CaLaRh4In2 [P-6m2], (11-20) surface, 6.8 Å film | DFT-HSE06 | D(E) averaged from about 0.2 eV below to about 0.2 eV above E<sub>F</sub> 0.647 states/eV per atom
Sr<sub>3</sub>CaZn<sub>2</sub> [P4/mmm] | vdW-DF3-opt1 | D(E) averaged from about 0.2 eV below to about 0.2 eV above E<sub>F</sub> 0.857 states/eV per atom
La<sub>3</sub>RhAu [Cmcm], (100) slab, 8.2 Å thick film | DFT-HSE06 | D(E) averaged from about 0.2 eV below to about 0.2 eV above E<sub>F</sub> 0.859 states/eV per atom
ScAuGa [P6<sub>3</sub>/mmc], (11-20) slab, 4.4 Å thick film | DFT-HSE06 | D(E) averaged from about 0.2 eV below to about 0.2 eV above E<sub>F</sub> 0.538 states/eV per atom
Mg<sub>4</sub>CuGa [C2/c], (001) slab, 9.5 Å thick film | r²SCAN+SOC | D(E) averaged from about 0.2 eV below to about 0.2 eV above E<sub>F</sub> 0.404 states/eV per atom
Y<sub>4</sub>Sc<sub>3</sub> [I4/mmm] | DFT (LDA) | D(E) averaged from about 0.2 eV below to about 0.2 eV above E<sub>F</sub> 1.629 states/eV per atom
CaPdPtGe<sub>2</sub> [I-4m2], (100) slab, 8.6 Å thick film | DFT-r2SCAN | D(E) averaged from about 0.2 eV below to about 0.2 eV above E<sub>F</sub> 0.485 states/eV per atom
V<sub>4</sub>Rh [C2/m] | HISS | D(E) averaged from about 0.2 eV below to about 0.2 eV above E<sub>F</sub> 0.502 states/eV per atom
Rh<sub>4</sub>NiIn<sub>5</sub> [P4/mmm] | HSEsol | D(E) averaged from about 0.2 eV below to about 0.2 eV above E<sub>F</sub> 0.294 states/eV per atom
Sc<sub>3</sub>Zr [P6<sub>3</sub>/mmc], (0001) slab, 5.1 Å thick film | r²SCAN+D3(BJ)-ATM | D(E) averaged from about 0.2 eV below to about 0.2 eV above E<sub>F</sub> 1.730 states/eV per atom
ScAlGe [P4/nmm] | HISS | D(E) averaged from about 0.2 eV below to about 0.2 eV above E<sub>F</sub> 0.404 states/eV per atom
Pd<sub>3</sub>Cu [P6<sub>3</sub>/mmc] | DFT (LDA) | D(E) averaged from about 0.2 eV below to about 0.2 eV above E<sub>F</sub> 1.087 states/eV per atom | Hill-averaged shear modulus G<sub>H</sub> 59.19 GPa | Young's modulus (Voigt–Reuss–Hill average) 162.8 GPa | elastic modulus C<sub>11</sub> 319.0 GPa | elastic modulus C<sub>12</sub> 184.0 GPa | elastic modulus C<sub>13</sub> 151.3 GPa
Ta<sub>2</sub>W<sub>9</sub>Mo, (10-10) film, around 8 Å thick, {211} surface in the parent cubic setting | DFT-r2SCAN | D(E) averaged from about 0.2 eV below to about 0.2 eV above E<sub>F</sub> 0.708 states/eV per atom
Sr3Mg2Zn7 [C2/m], (100) surface, 14.0 Å film | HSEsol | D(E) averaged from about 0.2 eV below to about 0.2 eV above E<sub>F</sub> 0.496 states/eV per atom
PdBiAs [P2<sub>1</sub>3], (001) slab, 12.7 Å thick film | DFT-HSE06 | D(E) averaged from about 0.2 eV below to about 0.2 eV above E<sub>F</sub> 0.267 states/eV per atom
TiNi2Al5 [I4/mmm], (100) surface, 5.9 Å film | DFT-PBEsol | D(E) averaged from about 0.2 eV below to about 0.2 eV above E<sub>F</sub> 0.483 states/eV per atom
Co<sub>2</sub>Pt<sub>4</sub>CuAl [Cm], (010) slab, 6.8 Å thick film | DFT-r2SCAN | D(E) averaged from about 0.2 eV below to about 0.2 eV above E<sub>F</sub> 0.593 states/eV per atom | spin polarisation of the electronic states near the Fermi level -31.54 % | maximum site-projected spin moment 2.162 Bohr magnetons
Ir<sub>2</sub>B<sub>3</sub> [P6<sub>3</sub>/mmc] | DFT (LDA) | D(E) averaged from about 0.2 eV below to about 0.2 eV above E<sub>F</sub> 0.228 states/eV per atom
SrMgPdGe<sub>2</sub> [I-4m2], (100) slab, 8.6 Å thick film | optB86b-vdW (remark: doubtful) | D(E) averaged from about 0.2 eV below to about 0.2 eV above E<sub>F</sub> 0.481 states/eV per atom
CaVB4 [P6/mmm], (11-20) surface, 6.1 Å film | BEEF-vdW | D(E) averaged from about 0.2 eV below to about 0.2 eV above E<sub>F</sub> 0.404 states/eV per atom
NbRh<sub>4</sub>Al<sub>5</sub> [P4/mmm], (110) slab, 6.3 Å thick film | HISS | D(E) averaged from about 0.2 eV below to about 0.2 eV above E<sub>F</sub> 0.390 states/eV per atom
La<sub>4</sub>Sc, (110) film, around 8 Å thick, {100} surface in the parent cubic setting | rev-vdW-DF2 | D(E) averaged from about 0.2 eV below to about 0.2 eV above E<sub>F</sub> 1.828 states/eV per atom
BaPt4Si4 [I4/m], (100) surface, 4.2 Å film | DFT-HSE06 (remark: doubtful) | D(E) averaged from about 0.2 eV below to about 0.2 eV above E<sub>F</sub> 0.318 states/eV per atom
Sc<sub>2</sub>Pd<sub>4</sub>ZnIn [R-3m] | DFT-PBEsol | D(E) averaged from about 0.2 eV below to about 0.2 eV above E<sub>F</sub> 0.537 states/eV per atom | Hill-averaged shear modulus G<sub>H</sub> 35.02 GPa | Young's modulus (Voigt–Reuss–Hill average) 96.88 GPa | elastic modulus C<sub>11</sub> 209.4 GPa | elastic modulus C<sub>12</sub> 111.9 GPa | elastic modulus C<sub>13</sub> 93.85 GPa
TiRhP [P-62m], (10-10) slab, 16.2 Å thick film | DFT-r2SCAN | D(E) averaged from about 0.2 eV below to about 0.2 eV above E<sub>F</sub> 0.764 states/eV per atom
Ag<sub>8</sub>As [I4/mmm], (100) slab, 4.3 Å thick film | DFT-PBEsol (remark: doubtful) | D(E) averaged from about 0.2 eV below to about 0.2 eV above E<sub>F</sub> 0.412 states/eV per atom
InSn<sub>5</sub> [Cmmm], (010) slab, 14.4 Å thick film | DFT (LDA) (remark: doubtful) | D(E) averaged from about 0.2 eV below to about 0.2 eV above E<sub>F</sub> 0.462 states/eV per atom
La2AlSi [P21/m], (100) surface, 11.7 Å film | HISS | D(E) averaged from about 0.2 eV below to about 0.2 eV above E<sub>F</sub> 0.929 states/eV per atom
SrSc2In3 [P4/mmm], (101) surface, 13.8 Å film | DFT-HSE06 | D(E) averaged from about 0.2 eV below to about 0.2 eV above E<sub>F</sub> 0.516 states/eV per atom
Ta8Ir [I4/mmm], (110) surface, 13.7 Å film | DFT-HSE06 | D(E) averaged from about 0.2 eV below to about 0.2 eV above E<sub>F</sub> 0.718 states/eV per atom
NbFe4B2, (100) film, about 8 Å thick (on the ordered crystal's own axes), with Os for the outermost Fe | DFT-r2SCAN (remark: doubtful: the cells may be in different spin or electronic states, so their differences needn't come from the stated change) | D(E) averaged from about 0.2 eV below to about 0.2 eV above E<sub>F</sub> 0.928 states/eV per atom
Ir<sub>4</sub>Rh<sub>3</sub> [I4/mmm] | DFT-PBEsol | D(E) averaged from about 0.2 eV below to about 0.2 eV above E<sub>F</sub> 0.985 states/eV per atom